Computed values

RuMg2H6 (space group Fm-3m, no. 225), neutral Ru vacancy defect, 72 atoms per supercell, pure elements as reference | SevenNet-l3i5 (machine-learned potential) (remark: doubtful) | defect formation enthalpy ΔHf 3.86 eV